Calculated properties

harmonic transition-state theory on r²SCAN+rVV10//rev-vdW-DF2 run on surface reaction SiH2OC(CH3)(CHC(CH3)(O))_ads → acac_ads + SiH2_ads on Mo(111), acac: acetylacetonate (remark: the same calculation in rev-vdW-DF2 missed its lab check on barriers; the barrier may be too low, as DFT didn't follow the whole path) finished: 200 °C forward rate constant, log10(k/s⁻¹) = 8.4, 300 °C forward rate constant, log10(k/s⁻¹) = 9.2, 400 °C forward rate constant, log10(k/s⁻¹) = 9.8, lg(k_rev/s⁻¹) at 300 °C, site-normalised, unit coverages = 4.0
harmonic transition-state theory on r²SCAN+rVV10//rev-vdW-DF2 run on *RuO4 → *RuO3 + *O over Ru(10-11) (remark: the same calculation in rev-vdW-DF2 missed its lab check on barriers; it probably has a faster way to split) finished: 200 °C forward rate constant, log10(k/s⁻¹) = 10.8, 300 °C forward rate constant, log10(k/s⁻¹) = 11.1, 400 °C forward rate constant, log10(k/s⁻¹) = 11.3, lg(k_rev/s⁻¹) at 300 °C, site-normalised, unit coverages = 6.3, log10 of the reactive sticking coefficient at 300 °C = 0.0